Simulation summary

SiMe3Cl adsorbed on α-cristobalite SiO2(101) with 4.9 single silanols per nm² (coverage 0.61 per nm², intact) was studied in r²SCAN+rVV10, where its shortest H-bond distance r(H···Cl), surface O-H donor equals 2.29 angstrom and its largest Δd(Si-Cl) on adsorption equals 0.051 angstrom. Within r²SCAN+rVV10, Pt(C5H7O2)2 on hydroxylated α-Al2O3(0001) with 15.3 bridging OH per nm² (non-dissociative adsorption, θ = 0.73 nm⁻²) is found to have a shortest H-bond distance r(H···O), surface-donated of 2.21 angstrom and a largest Δd(Pt-O) on adsorption of 0.013 angstrom. SiH2(NHtBu)2 adsorbed on Si(100)-(2×1), with one F on each dimer atom (non-dissociative adsorption, θ = 0.42 nm⁻²) was studied in r²SCAN+rVV10, where its shortest donor-H-to-acceptor distance in N-H···F hydrogen bonds from the adsorbate equals 2.06 angstrom, its largest Δd(Si-H) on adsorption equals 0.037 angstrom and its largest Δd(Si-N) on adsorption equals -0.018 angstrom. SiH3(NMe2) adsorbed on β-Si3N4(0001) with 6.0 OH and 6.0 NH per nm² (non-dissociative adsorption, θ = 0.67 nm⁻²) was studied in r²SCAN+rVV10 (remark: the surface is metastable, as it has a lower form), where its shortest H-bond distance r(H···N), surface O-H donor equals 1.64 angstrom, its largest Δd(Si-N) on adsorption equals 0.034 angstrom and its largest Δd(C-N) on adsorption equals 0.020 angstrom. Ta(NtBu)(NEt2)3 adsorbed on TiN(111), with a full layer of O in the places of the next N, and H on one O in three (non-dissociative adsorption, θ = 0.62 nm⁻²) was studied in r²SCAN+rVV10 (remark: an idealized termination; at best metastable, as a reacted form is lower in r2SCAN+rVV10), where its shortest H-bond distance r(H···N), surface O-H donor equals 1.65 angstrom, its largest Δd(Ta-N) on adsorption equals 0.082 angstrom and its largest Δd(C-N) on adsorption equals 0.027 angstrom. H2O adsorbed on Ge(100)-(2×1), with one SH and one H on each dimer, and every SH on the same side of the row (coverage 0.78 per nm², intact) was studied in r²SCAN+rVV10, where its shortest H-bond distance r(H···O), surface S-H donor equals 2.01 angstrom and its largest Δd(O-H) on adsorption equals 0.017 angstrom.